Simulation summary

Crystal  Case  Theory  Remark  Quadrupole coupling constant e²qQ/h of ⁷⁵As [MHz]  Atomic spin population (Voronoi partitioning) [electrons]
zinc-blende GaAs  Ga–Si complex (Ga_As–Si_As), charge 0, spin 1/2, about C1 symmetry, nucleus: As with 4 Ga at 2.45 to 2.47 Å, 4.01 Å from the atom with the most spin  PBEsol on HSE06 geometries  sensitive to the k-mesh  -25.4  0.057